First-principles data

r²SCAN+U run on CuPdO2 (space group Pmna) finished: G-modulus = 41 GPa, E = 115 GPa